DFT results

Compound; Symmetry; Case; Functional; Remark; Result
Cu2SiSe4; I-42m; neutral Cu-on-Si antisite, 35-atom cell; DFT (LDA); -; D(E) averaged from about 0.4 eV below to about 0.4 eV above E_F 0.705 states/eV per atom
ScCu5Ga7; C2, no. 5; -; r2SCAN+D3(BJ)-ATM; -; D(E) averaged from about 0.4 eV below to about 0.4 eV above E_F 0.250 states/eV per atom
Mg14YSc; P4/mmm, no. 123; O_i^×, 64-atom supercell; EV93; -; D(E) averaged from about 0.4 eV below to about 0.4 eV above E_F 0.509 states/eV per atom
HfWTi2O8; P-4m2, no. 115; N_O (next to 1 Ti and 2 W), 12.5% N doping; WC; -; D(E) averaged from about 0.4 eV below to about 0.4 eV above E_F 0.378 states/eV per atom
Au2Zn2In; P4/mbm, no. 127; In_Zn^×, 30-atom supercell; DFT (PBEsol); -; D(E) averaged from about 0.4 eV below to about 0.4 eV above E_F 0.315 states/eV per atom
Zn2In3; P63/mmc; Al substituting for In (10-fold site), 1 in 18; DFT (r2SCAN); -; D(E) averaged from about 0.4 eV below to about 0.4 eV above E_F 0.345 states/eV per atom
Ni3Fe; P4/mmm; Mn substituting for Ni (next to 12 Ni), 1 in 24; DFT (r2SCAN); -; "D(E) averaged from about 0.4 eV below to about 0.4 eV above E_F 0.833 states/eV per atom; electron spin polarization in an energy window around E_F -65.69 %; total magnetic moment per cell 42.49 Bohr magnetons; largest atomic spin magnetic moment 3.639 Bohr magnetons"
MgAg2Zn; Fm-3m; Li substituting for Mg, 1 in 8; hybrid DFT (HSE06); -; D(E) averaged from about 0.4 eV below to about 0.4 eV above E_F 0.252 states/eV per atom
PdAg5Sn2; P3m1, no. 156; -; r2SCAN-L; -; D(E) averaged from about 0.4 eV below to about 0.4 eV above E_F 0.332 states/eV per atom
Ga6N5Sb; Pm, no. 6; V_Ga^× (site 3 of 6), 24-atom supercell; DFT (LDA); -; D(E) averaged from about 0.4 eV below to about 0.4 eV above E_F 0.114 states/eV per atom
Ca2Ir3PdGe4; P-4m2, no. 115; -; BEEF-vdW; -; D(E) averaged from about 0.4 eV below to about 0.4 eV above E_F 0.533 states/eV per atom
Mg15Mn; P-6m2, no. 187; -; DFT (r2SCAN); -; "D(E) averaged from about 0.4 eV below to about 0.4 eV above E_F 0.400 states/eV per atom; electron spin polarization in an energy window around E_F -11.71 %; largest atomic spin magnetic moment 4.407 Bohr magnetons"
Mo4AlGeC2; P-6m2, no. 187; Pb_Ge, 1 out of 4; DFT (LDA); -; D(E) averaged from about 0.4 eV below to about 0.4 eV above E_F 0.602 states/eV per atom
Ba3FeN3; P63/m, no. 176; -; SCAN+rVV10; -; "D(E) averaged from about 0.4 eV below to about 0.4 eV above E_F 0.150 states/eV per atom; largest atomic spin magnetic moment 1.684 Bohr magnetons"
IrPt3; Pm-3m, no. 221; H_i^×, 32-atom supercell; HISS; -; D(E) averaged from about 0.4 eV below to about 0.4 eV above E_F 0.886 states/eV per atom
Mg3Y3AgCuZn; P3, no. 143; Al_Zn, 1 out of 6; r2SCAN+SOC; -; D(E) averaged from about 0.4 eV below to about 0.4 eV above E_F 0.768 states/eV per atom
Ir3Ni4; I4/mmm; neutral N interstitial, 35-atom cell; DFT (r2SCAN); -; D(E) averaged from about 0.4 eV below to about 0.4 eV above E_F 1.283 states/eV per atom
Zr; Fm-3m; W substituting for Zr, 1 in 27; DFT (PBEsol); -; D(E) averaged from about 0.4 eV below to about 0.4 eV above E_F 1.415 states/eV per atom
YCo2AlC; Cmcm; Rh substituting for Co, 1 in 12; HSEsol; -; D(E) averaged from about 0.4 eV below to about 0.4 eV above E_F 0.367 states/eV per atom
HfPd4Te5Se5; P3m1, no. 156; -; optB88-vdW; -; D(E) averaged from about 0.4 eV below to about 0.4 eV above E_F 0.440 states/eV per atom
Sc3Ir2Co; P-3m1, no. 164; -; WC; -; "D(E) averaged from about 0.4 eV below to about 0.4 eV above E_F 0.357 states/eV per atom; largest atomic spin magnetic moment 0.497 Bohr magnetons"
Pd5Au2Cu; I4/mmm, no. 139; -; hybrid DFT (HSE06); -; D(E) averaged from about 0.4 eV below to about 0.4 eV above E_F 0.559 states/eV per atom
CaSc2Zr3N6; P-1, no. 2; H_i^×, 36-atom supercell; DFT (PBEsol); doubtful: it relaxed to a cell whose proportions differ from the given one's by over 8%; D(E) averaged from about 0.4 eV below to about 0.4 eV above E_F 0.178 states/eV per atom
YCoAl5; P4/mmm; -; rVV10; -; D(E) averaged from about 0.4 eV below to about 0.4 eV above E_F 0.311 states/eV per atom